ZrGa (I41/amd), crystal structure from r2SCAN; LAK + Boltzmann transport with a constant mean free path (remark: not checked against measurements); Δρ_⊥/ρ_0 (orbital, averaged over three axes, Bλ = 100 T·nm) 0.96 %; Δρ_⊥/ρ_0 (orbital, averaged over three axes, Bλ = 1000 T·nm) 41 %; orbital LMR at B × MFP = 100 T nm (mean of three axes) 0.33 %; orbital LMR at B × MFP = 1000 T nm (mean of three axes) 10 %
Rb4Au7Sn2 (R-3m), crystal structure from r2SCAN; r²SCAN + Boltzmann transport with a constant mean free path (remark: not checked against measurements); Δρ_⊥/ρ_0 (orbital, averaged over three axes, Bλ = 100 T·nm) 2.0 %; Δρ_⊥/ρ_0 (orbital, averaged over three axes, Bλ = 1000 T·nm) 42 %; orbital LMR at B × MFP = 100 T nm (mean of three axes) 1.2 %; orbital LMR at B × MFP = 1000 T nm (mean of three axes) 31 %
Zr2Ni3Si4 (Cmce), structure optimized with r2SCAN, axes chosen so that b > c > a; HSE06 + Boltzmann transport with a constant mean free path (remark: not checked against measurements); Δρ_⊥/ρ_0 (orbital, averaged over three axes, Bλ = 100 T·nm) 1.7 %; Δρ_⊥/ρ_0 (orbital, averaged over three axes, Bλ = 1000 T·nm) 47 %; orbital LMR at B × MFP = 100 T nm (mean of three axes) 0.70 %; orbital LMR at B × MFP = 1000 T nm (mean of three axes) 15 %
La4C5Cl2 (C2/m), r2SCAN structure, axes b < c < a; r²SCAN with spin–orbit coupling + Boltzmann transport with a constant mean free path (remark: not checked against measurements); Δρ_⊥/ρ_0 (orbital, averaged over three axes, Bλ = 100 T·nm) 5.7 %; Δρ_⊥/ρ_0 (orbital, averaged over three axes, Bλ = 1000 T·nm) 100 %; orbital LMR at B × MFP = 100 T nm (mean of three axes) 2.8 %; orbital LMR at B × MFP = 1000 T nm (mean of three axes) 38 %